Calculated properties

Crystal	Space group	Theory	Result
Rh<sub>2</sub>Pd<sub>2</sub>Pt<sub>3</sub>	C2/m	r2SCAN + spin-orbit coupling	anisotropy constant K 1.14 MJ/m³; magnetic anisotropy energy (MAE) 0.37 meV per magnetic atom; μ₀H_a 6.9 T
SrCrCoP2	I-4m2	r2SCAN + spin-orbit coupling	anisotropy constant K 0.10 MJ/m³; magnetic anisotropy energy (MAE) 0.028 meV per magnetic atom
K<sub>2</sub>PbMnBr<sub>6</sub>	R-3	r2SCAN + spin-orbit coupling	anisotropy constant K 0.0042 MJ/m³; magnetic anisotropy energy (MAE) 0.0086 meV per magnetic atom
CoCrWO<sub>6</sub>	P4<sub>2</sub>nm	r2SCAN + spin-orbit coupling	anisotropy constant K 0.99 MJ/m³; magnetic anisotropy energy (MAE) 0.56 meV per magnetic atom
NiRh<sub>2</sub>Pd<sub>2</sub>	P-3m1	r2SCAN + spin-orbit coupling	anisotropy constant K 1.59 MJ/m³; magnetic anisotropy energy (MAE) 0.23 meV per magnetic atom; μ₀H_a 6.1 T; magnetic hardness parameter κ 2.16; theoretical maximum energy product 86 kJ/m³
Co2FeGa	P4/mmm	r2SCAN + spin-orbit coupling	anisotropy constant K -0.63 MJ/m³; magnetic anisotropy energy (MAE) -0.061 meV per magnetic atom
Sc2Co3Ni	R-3m	r2SCAN + spin-orbit coupling	anisotropy constant K 0.13 MJ/m³; magnetic anisotropy energy (MAE) 0.022 meV per magnetic atom; μ₀H_a 0.73 T; magnetic hardness parameter κ 0.90; theoretical maximum energy product 39 kJ/m³
Mn3Co2	R-3m	r2SCAN + spin-orbit coupling	anisotropy constant K -1.12 MJ/m³; magnetic anisotropy energy (MAE) -0.086 meV per magnetic atom
GdCl<sub>3</sub>	P6<sub>3</sub>/m	r2SCAN + spin-orbit coupling	anisotropy constant K -0.082 MJ/m³; magnetic anisotropy energy (MAE) -0.050 meV per magnetic atom
Co<sub>4</sub>Al	I4/m	r2SCAN + spin-orbit coupling	anisotropy constant K 0.13 MJ/m³; magnetic anisotropy energy (MAE) 0.011 meV per magnetic atom; μ₀H_a 0.24 T; magnetic hardness parameter κ 0.30; theoretical maximum energy product 206 kJ/m³
Cr<sub>3</sub>O<sub>8</sub>	Pnnm	r2SCAN + spin-orbit coupling	anisotropy constant K 0.10 MJ/m³; magnetic anisotropy energy (MAE) 0.098 meV per magnetic atom
GdTaO<sub>4</sub>	P2/c	r2SCAN + spin-orbit coupling	anisotropy constant K 0.032 MJ/m³; magnetic anisotropy energy (MAE) 0.015 meV per magnetic atom
SrCuMnS<sub>3</sub>	P2<sub>1</sub>/m	r2SCAN + spin-orbit coupling	anisotropy constant K 0.082 MJ/m³; magnetic anisotropy energy (MAE) 0.061 meV per magnetic atom
MnPd6Cu	Fm-3m	r2SCAN + spin-orbit coupling	anisotropy constant K 0.066 MJ/m³; magnetic anisotropy energy (MAE) 0.048 meV per magnetic atom
Y3SnCN	P-3m1	r2SCAN + spin-orbit coupling	anisotropy constant K 0.016 MJ/m³
Fe<sub>3</sub>CoP<sub>2</sub>	Pmc2<sub>1</sub>	r2SCAN + spin-orbit coupling	anisotropy constant K 1.04 MJ/m³; magnetic anisotropy energy (MAE) 0.14 meV per magnetic atom; μ₀H_a 2.9 T; magnetic hardness parameter κ 1.27; theoretical maximum energy product 162 kJ/m³